Calculated properties

Calculations on corundum-type V$_2$O$_3$ (+0.8% uniaxial strain along [0001]) with r2SCAN (remark: without LO-TO splitting) yield a highest zone-center phonon of 566 cm⁻¹.